Computed values

[PET-MAD-S 1.6 (machine-learned potential)] InAlAsSb in R3m, neutral vacancy on the aluminum sublattice, 28-site supercell, all Δμ = 0 relative to the elemental phases: formation energy E_f = 1.0 eV